| compound | space group | system | method | result |
|---|---|---|---|---|
| HfZr$_4$Ag | P4/mmm, no. 123 | - | HISS | DOS near E$_F$ (about ±0.2 eV) 0.794 states/eV per atom |
| NbPtAu (001) surface | Cmcm, no. 63 | film 11.6 angstroms in thickness | optB88-vdW | DOS near E$_F$ (about ±0.2 eV) 0.891 states/eV per atom |
| Y$_3$Ni$_2$Zn (101) surface | P4/mmm, no. 123 | film 6.5 angstroms in thickness | HISS | DOS near E$_F$ (about ±0.2 eV) 0.572 states/eV per atom |
| Ta$_2$Pt (100) surface | I4/mcm, no. 140 | film 12.7 angstroms in thickness | mTASK | DOS near E$_F$ (about ±0.2 eV) 0.790 states/eV per atom |
| Mn2FeCo | R3m | - | DFT-PBEsol | DOS near E$_F$ (about ±0.2 eV) 1.492 states/eV per atom; ⟨v$_F$⟩ 2.598 10⁵ m/s; near-E$_F$ spin polarization 3.68 %; max. atomic spin moment m$_s$ 0.905 μ_B |
| InSn$_5$ | - | film, in (010) orientation,, film thickness ca. 14 Å, Miller indices {110} in the underlying tetragonal lattice, Pb substitution at the outermost Sn positions | MVS | DOS near E$_F$ (about ±0.2 eV) 0.448 states/eV per atom |
| Ta$_2$Nb$_2$Ru (110) surface | I4/mmm, no. 139 | film 9.0 angstroms in thickness | DFT (LDA) | DOS near E$_F$ (about ±0.2 eV) 1.021 states/eV per atom |
| Nb$_4$W$_3$Mo$_4$ | - | film, in (110) orientation,, film thickness ~9 Å, plane indexed on the ordered lattice, Cr replacing the outermost W atoms | DFT-PBEsol | DOS near E$_F$ (about ±0.2 eV) 0.862 states/eV per atom |